DFT results

orthorhombic Ga₃PtSc₄ (Pmm2)
functional: DFT (r2SCAN)
shear modulus μ: 48 GPa
Young's modulus (Y): 123 GPa

spinel Al₂CdS₄
functional: Boltzmann equation in r2SCAN
ratio of coherence conductivity κ_c to total lattice thermal conductivity κ_L at 300 K (BTE with the r2SCAN functional): 7.00 %
κ_L anisotropy (max/min) at 300 K from the r²SCAN phonon BTE: 1.00
smallest eigenvalue of the κ_L tensor at 300 K (r2SCAN-BTE): 7.29 W m-1 K-1
mean phonon Γ/ω at 300 K (r2SCAN BTE): 1.80 %
lattice thermal conductivity (κ_xx + κ_yy + κ_zz)/3 at 300 K (r2SCAN, BTE): 7.29 W m-1 K-1
r2SCAN orientationally averaged lattice thermal conductivity κ_lat for 20 nm grains at 300 K: 2.75 W m-1 K-1

monoclinic AsRh₂Sn (P2₁/c)
functional: DFT (r2SCAN)
density: 9.83 g/cm3
decomposition energy ΔE_d (compound minus competing phases): -62 meV per atom
cohesion energy: 4.83 eV per atom
DOS at the Fermi level: 0.18 per eV per atom

scheelite-type GeO₄Th(103)
functional: DFT (r2SCAN)
specific surface energy: 1.24 J/m²

monoclinic B₃Li₃O₉Sb₂ (P2₁/c)
functional: r2SCANh
volume: 11.1 Å^3/atom

tetragonal As₄BeGe₂Zn (I4̄)
functional: ensemble Monte Carlo (on r2SCAN's valleys corrected by HSE06)
electron drift velocity at 100 kV/cm: 0.65 10⁷ cm/s

Zr3O (R-3c)
functional: DFT (r2SCAN)
bulk modulus K: 140 GPa

monoclinic MnPt₂Se₆ (C2/m)
functional: hybrid DFT (HSE06)
calculated E_g^dir: 0.70 eV

trigonal CN₃Sn₄Zr₈ (P3̄m1)
functional: DFT (r2SCAN)
bandwidth of hyperbolic dispersion: 0.00 eV
chroma C*: 3
L* value: 76.9
CIELAB a*: -2
color coordinate b*: -3
lowest plasma energy ħω_p over all polarisations: 2.28 eV

monoclinic As₄Ga₄HgSe (Cm)
functional: DFT (r2SCAN)
magnetization M: 0.00 Bohr magnetons per atom

orthorhombic Cd₂SeTe₂Zn (Cmc2₁)
functional: derived from AMSET without the carriers' screening of phonons (r2SCAN's bands fitted to HSE06's, with spin-orbit coupling), and from the phonons' Boltzmann equation (r2SCAN+rVV10)
n-type zT_max at 600 K with κ_lat extrapolated from 300 K: 0.164

tetragonal CuIn₂PSe₂ (I4̄m2), temperature: 300
functional: hybrid DFT (HSE06)
HSE06 lattice thermal conductivity κ_lat in the c direction at 300 K from the phonon Boltzmann equation: 6.14 W m-1 K-1

rhombohedral HfMgO₃ (R3c)
functional: a fit to the RPA's screening (on r2SCAN's bands)
screening parameter μ: 1.45 Å⁻¹

tetragonal B₂Co₂Y (I4/mmm)
functional: DFT (r2SCAN)
density: 6.46 g/cm3
cohesion energy: 5.72 eV per atom
DOS at the Fermi level: 0.298 per eV per atom

CaSi7N10 (Pc), element: Ca
functional: a learned potential, harmonic, on a structure that the potential relaxed and DFT didn't
lowest zone-center optical phonon frequency (MLIP, imaginary shown as negative): 62 cm⁻¹
highest zone-centre mode wavenumber from an ML force field neglecting LO/TO splitting: 1189 cm⁻¹
MLIP-predicted frequency of the softest cell-doubling mode (negative for an unstable mode): -15 cm⁻¹
maximum phonon frequency (machine-learning potential): 1237 cm⁻¹

Hf2TiN3 (I4/mmm)
functional: DFT (r2SCAN)
bulk modulus K: 276 GPa

orthorhombic O₅SnZr₂ (Cmmm)
functional: hybrid DFT (HSE06)
calculated E_g^dir: 2.39 eV
density: 5.65 g/cm3
decomposition energy ΔE_d (compound minus competing phases): 265 meV per atom

cubic Co₇In₁₄Zr₉(311) (Fm3̄m)
functional: DFT (r2SCAN)
remark: perhaps lowered by a distortion
specific surface energy: 1.38 J/m²

inverse spinel FeGa₂O₄ (Imma)
functional: r2SCAN+U
calculated E_g^dir: 0.73 eV

tetragonal O₆TiZr₂ (P4₂/mnm)
functional: Boltzmann equation in r2SCAN
ratio of coherence conductivity κ_c to total lattice thermal conductivity κ_L at 300 K (BTE with the r2SCAN functional): 19.26 %
κ_L anisotropy (max/min) at 300 K from the r²SCAN phonon BTE: 1.16
smallest eigenvalue of the κ_L tensor at 300 K (r2SCAN-BTE): 4.41 W m-1 K-1
mean phonon Γ/ω at 300 K (r2SCAN BTE): 5.14 %
lattice thermal conductivity (κ_xx + κ_yy + κ_zz)/3 at 300 K (r2SCAN, BTE): 4.65 W m-1 K-1
r2SCAN orientationally averaged lattice thermal conductivity κ_lat for 20 nm grains at 300 K: 3.23 W m-1 K-1

monoclinic B₄Ba₇S₁₃ (C2/c)
functional: HSEsol
magnetization M: 0.00 Bohr magnetons per atom

cubic GeSi₇ (P4̄3m)
functional: DFT (r2SCAN)
a-axis lattice thermal conductivity at 300 K (r2SCAN, phonon BTE): 68.64 W m-1 K-1
component of the lattice thermal conductivity tensor along b at 300 K (DFT-r2SCAN, BTE): 68.64 W m-1 K-1
lattice contribution to the c-axis thermal conductivity at 300 K from Boltzmann transport theory at the r2SCAN level: 68.64 W m-1 K-1
MFP below which phonons contribute 50% of κ_lat at 300 K (r²SCAN, BTE): 333.8 nm
average lattice thermal conductivity κ_L at 300 K without isotope scattering (Boltzmann transport equation, r2SCAN): 76.44 W m-1 K-1
proportion of heat-carrying phonon scattering due to four-phonon interactions in an r2SCAN BTE calculation at 300 K: 5.1 %

orthorhombic Li₂O₆SnTe(101) (Pnn2)
functional: DFT (r2SCAN)
specific surface energy: 0.99 J/m²

tetragonal N₄Ti₄W (I4/m)
functional: the bands' velocities (r2SCAN, with PBEsol's spin-orbit correction)
plasma frequency (r2SCAN, with any SOC correction): 3.85 eV